wurtzite GaN (P63mc), Cd on Ga's site next to Sn on Ga's site, charge +1, spin 1/2, about Cs symmetry, nucleus: Ga with 4 N at 1.93 to 1.95 Å, 1.95 Å from the atom with the most spin, mean of 2 alike; HSE06 (remark: the isotropic part lacks core polarization); isotropic hyperfine parameter a(⁶⁹Ga) -88.6 MHz; ⁶⁹Ga anisotropic hyperfine parameter b (A∥ = a + 2b) 1.39 MHz
beta-Ga2O3 (#12), titanium-lithium pair (Ti_Ga–Li_Ga), charge +1, spin 1, on the Ga site with 4 O at a mean 1.84 Å and the Ga site with 6 O at a mean 2.00 Å, about C1 symmetry, nucleus: Ga with 4 O at 1.82 to 1.89 Å, 1.89 Å from the atom with the most spin; HSE06 (remark: the isotropic part lacks core polarization); isotropic hyperfine parameter a(⁶⁹Ga) -39.3 MHz; ⁶⁹Ga anisotropic hyperfine parameter b (A∥ = a + 2b) 0.62 MHz